compound & symmetry & functional & heat of formation [eV per atom] \\
\hline
CdPdScZn & F-43m & mBEEF & -0.50 \\